Task: estimate the DFT-r2SCAN result for diffusion of interstitial silicon in cubic tantalum in No. 229 (remark: this method missed its lab check).
Answer: height of the highest saddle point above the substitutional configuration of the diffusing atom 3.26 eV